DFT results

We ran DFT (PBEsol) on Sc6NiZn5 [Cmmm] and found that its E_form is -0.40 eV per atom. When a neutral Fe-on-Co antisite (site 3 of 3) in Fe13Co3 [P4/mmm] (32-atom cell) is calculated with r2SCAN meta-GGA, the density of electronic states g(E) within roughly 0.4 eV on either side of the Fermi level is 0.609 states/eV per atom, the DOS spin polarization near E_F is -52.28 %, the net spin magnetisation per cell is 80.14 Bohr magnetons and the largest atomic spin magnetic moment is 2.850 Bohr magnetons. We ran r2SCAN meta-GGA on the (101) intermetallic Co2CuAl3 surface [P4/mmm, #123] (10.8 Å thick film) (remark: doubtful: the cells may be in different spin or electronic states, so their differences needn't come from the stated change) and found that its E_vac − E_F is 4.11 eV. When a sheet of PbGe2Br6 [C2/m, #12] (2-layer slab) is calculated with rVV10, the electron effective mass m* is 0.30 m_0. When Ni substituting for Fe in Fe3Ge [Pm-3m] (1 in 24) is calculated with r2SCAN meta-GGA, the a-axis length is 3.662 Å, the average distance from the impurity site to the 12 nearest atoms is 2.578 Å and the change in average atomic volume is -0.314 %. When the neutral N interstitial in intermetallic Pt2Cu3 [Pm, #6] (supercell size: 30 atoms) is calculated with HSE12s, the density of electronic states g(E) within roughly 0.4 eV on either side of the Fermi level is 0.323 states/eV per atom. We ran r2SCAN meta-GGA on the (110) surface of ScHfRuCo [P4mm] (6.7 Å film) (remark: doubtful) and found that its surface energy γ is 2.28 J/m2. We ran r2SCAN+rVV10 on a neutral Pt vacancy in intermetallic Nb2PtGa3 [P63/mmc, #194] (36 atoms per supercell, pure elements as reference) and found that its E_f is 2.29 eV.